Calculated properties

## CuCd2GaSe4 [I-42m]
DFT (r2SCAN) results
density: 5.560 g/cm³
mean distance to the nearest neighbour: 2.490 Å
lattice constant a: 5.834 Å
lattice constant c: 11.83 Å
mean distance from the Cd site to its 4 nearest neighbours: 2.641 Å

## magnesium sulfide (MgS) [P4_2/mnm]
hybrid DFT (HSE06) results
density: 1.976 g/cm³
mean distance to the nearest neighbour: 2.432 Å
lattice constant a: 6.832 Å
lattice constant c: 4.059 Å
mean distance from the S site to its 4 nearest neighbours: 2.451 Å
observed: MgS (cubic, Fm-3m): density = 2.68 g/cm³ (theoretical density)

## BaMgN4 [C2]
DFT (r2SCAN) results
density: 3.917 g/cm³
mean distance to the nearest neighbour: 1.616 Å
mean distance from Mg to its 10 nearest neighbours: 2.661 Å

## Sr3PbS4 [Pmmm]
DFT (r2SCAN) results
density: 4.531 g/cm³
mean distance to the nearest neighbour: 3.009 Å
lattice constant a: 4.263 Å
lattice constant b: 6.027 Å
lattice constant c: 8.533 Å
mean distance from the S site to its 6 nearest neighbours: 3.015 Å

## GaB2N3 [P3m1]
DFT (r2SCAN) results
density: 4.831 g/cm³
mean distance to the nearest neighbour: 1.593 Å
lattice constant a: 2.774 Å
lattice constant c: 6.880 Å
mean distance from the N site to its first shell of neighbours: 1.643 Å

## Nb2O5 [P21/m]
r2SCAN+D3(BJ) results
density: 5.057 g/cm³
mean distance to the nearest neighbour: 1.838 Å
lattice constant a: 6.659 Å
lattice constant b: 3.794 Å
lattice constant c: 6.910 Å
β of the conventional cell: 90.12 °
observed: Nb2O5 (phase not stated): density = 4.47 g/cm³ (theoretical (fully dense))

## LaSi2Al2 [I4/mmm]
DFT (r2SCAN) results
density: 4.296 g/cm³
mean distance to the nearest neighbour: 2.685 Å
lattice constant a: 4.145 Å
lattice constant c: 11.20 Å
mean distance from the Si site to its 5 nearest neighbours: 2.567 Å

## In6ZnGeN8 [P-42m]
DFT (r2SCAN) results
density: 6.716 g/cm³
mean distance to the nearest neighbour: 2.037 Å
lattice constant a: 4.881 Å
lattice constant c: 9.747 Å
mean distance from the In site to its 4 nearest neighbours: 2.161 Å

## fluorite-type PtSn2, ε_biax = -2.4% in the (110) plane
DFT (r2SCAN) results
density: 10.74 g/cm³
mean distance to the nearest neighbour: 2.760 Å
shortest distance from Pt to its first shell of neighbours: 2.760 Å
longest distance from Pt to its first shell of neighbours: 2.824 Å
strain normal to the (110) plane: 2.996 %

## magnesium orthogermanate (Mg2GeO4) [Fd-3m], +3.6% uniaxial strain parallel to [001]
DFT (r2SCAN) results
density: 4.323 g/cm³
mean distance to the nearest neighbour: 1.866 Å
shortest distance from Mg to its first shell of neighbours: 2.050 Å
longest distance from Mg to its first shell of neighbours: 2.122 Å
mean transverse strain: -0.941 %
observed: unstrained Mg2GeO4 (spinel, Fd-3m): density = 4.389 g/cm³ (single crystal, 298 K)

## Nb3VAu4Al4 [C2/m]
DFT (r2SCAN) results
density: 10.28 g/cm³
mean distance to the nearest neighbour: 2.662 Å
lattice constant a: 13.90 Å
lattice constant b: 4.436 Å
lattice constant c: 7.714 Å
β of the conventional cell: 123.7 °

## La3RhAl3Ge2 [P-62m]
DFT (r2SCAN) results
density: 6.097 g/cm³
mean distance to the nearest neighbour: 2.859 Å
lattice constant a: 7.299 Å
lattice constant c: 4.402 Å
mean distance from the Rh site to its 9 nearest neighbours: 2.809 Å

## La2PtCuC [P4/mmm]
DFT (r2SCAN) results
density: 8.194 g/cm³
mean distance to the nearest neighbour: 2.507 Å
lattice constant a: 5.362 Å
lattice constant c: 3.866 Å
mean distance from the Pt site to its 2 nearest neighbours: 1.933 Å

## MgScInSi [Pmmm]
DFT (r2SCAN) results
density: 4.523 g/cm³
mean distance to the nearest neighbour: 2.948 Å
lattice constant a: 4.103 Å
lattice constant b: 4.233 Å
lattice constant c: 4.484 Å
mean distance from the Si site to its 12 nearest neighbours: 3.023 Å

## HfTiS4 [C2/c]
r2SCAN+rVV10 results
density: 4.707 g/cm³
mean distance to the nearest neighbour: 2.454 Å
lattice constant a: 11.62 Å
lattice constant b: 7.057 Å
lattice constant c: 6.103 Å
β of the conventional cell: 90.01 °

## CdHg2Zn2S5 [R3m]
DFT (r2SCAN) results
density: 5.766 g/cm³
mean distance to the nearest neighbour: 2.419 Å
lattice constant a: 4.009 Å
lattice constant c: 49.94 Å
mean distance from the S site to its 4 nearest neighbours: 2.474 Å

## SiSe2O6 [P21/c]
DFT (r2SCAN) results
density: 3.963 g/cm³
mean distance to the nearest neighbour: 1.720 Å
lattice constant a: 4.935 Å
lattice constant b: 6.750 Å
lattice constant c: 8.588 Å
β of the conventional cell: 124.3 °

## FeCo2In4 [I4/mmm]
DFT (PBEsol) results
remark: doubtful
density: 9.025 g/cm³
mean distance to the nearest neighbour: 2.664 Å
lattice constant a: 6.127 Å
lattice constant c: 6.204 Å
mean distance from the In site to its 6 nearest neighbours: 2.664 Å

## Rb2BaThTe4 [P2/m]
DFT (r2SCAN) results
density: 5.039 g/cm³
mean distance to the nearest neighbour: 3.337 Å
lattice constant a: 8.498 Å
lattice constant b: 4.806 Å
lattice constant c: 8.907 Å
β of the conventional cell: 107.9 °

## SrAg2SiS3Se [P1]
DFT (r2SCAN) results
density: 4.615 g/cm³
mean distance to the nearest neighbour: 2.370 Å
lattice constant a: 6.167 Å
lattice constant b: 6.189 Å
lattice constant c: 6.190 Å
mean distance from the Sr site to its 8 nearest neighbours: 3.245 Å

## GaAlPAs [R3m]
DFT (r2SCAN) results
density: 3.901 g/cm³
mean distance to the nearest neighbour: 2.389 Å
lattice constant a: 3.936 Å
lattice constant c: 19.28 Å
mean distance from the Ga site to its 4 nearest neighbours: 2.411 Å

## SnBeSeTe [P6_3mc]
r2SCAN+rVV10 results
density: 5.190 g/cm³
mean distance to the nearest neighbour: 2.516 Å
lattice constant a: 3.856 Å
lattice constant c: 16.61 Å
mean distance from the Be site to its 3 nearest neighbours: 2.264 Å

## Y4NO3 [Pm-3m]
DFT (r2SCAN) results
density: 6.205 g/cm³
mean distance to the nearest neighbour: 2.408 Å
lattice constant a: 4.817 Å
mean distance from the Y site to its 6 nearest neighbours: 2.408 Å

## Hg2Pd3 [C2/m]
DFT (PBEsol) results
density: 14.55 g/cm³
mean distance to the nearest neighbour: 2.773 Å
lattice constant a: 8.847 Å
lattice constant b: 4.073 Å
lattice constant c: 6.253 Å
β of the conventional cell: 133.1 °